First-principles data

| Compound | Space group | System | Theory | Elastic constant C44 [GPa] | Voigt-Reuss-Hill Poisson ratio ν_VRH | Polycrystalline longitudinal elastic wave velocity vl [km s⁻¹] | Polycrystalline transverse sound velocity [km s⁻¹] | Debye temperature from elastic constants [K] |
|---|---|---|---|---|---|---|---|---|
| TlRhS2 | #160 | - | r2SCAN meta-GGA | 19.16 | 0.328 | 3.813 | 1.930 | 235.7 |
| FrK2Ag3Sb2 | #166 | lattice fixed to that of FrRb2Ag3Sb2 | PET-MAD-S 1.6 (machine-learned potential) | 12.34 | 0.265 | 2.293 | 1.297 | 130.5 |